Simulation summary

At the r²SCAN level, the selenium recoil atom in WSe2 (tungsten(IV) selenide) (2H stacking, CN = 3 (W), N = 150 atoms, T = 0 K, lattice from r2SCAN+rVV10, recoil tilted ~3° from [000-1], 128° from the vector to a bonded atom, impact parameter b = 0.2 Å for the W 4.9 Å downrange, E_PKA = 46.9 eV, single run) (remark: not checked against measurements; run without spin, though a magnetic state lies lower) shows an excess energy of the relaxed damaged cell over the undamaged cell of 8.13 eV. At the r²SCAN level, a recoiling N atom in Si3N4 (β-Si3N4 structure, on a threefold axis, bonded to 3 Si, 182-atom cell at 0 K, kicked about 3° off the line of one of its bonds, towards that neighbour, 3° from pointing at a bonded neighbour, 87° from the c axis, on a line that passes 0.1 Å from the Si atom 1.7 Å ahead, one trajectory after a recoil of 51.4 eV) (remark: not checked against measurements) shows an excess energy of the relaxed damaged cell over the undamaged cell of 6.24 eV.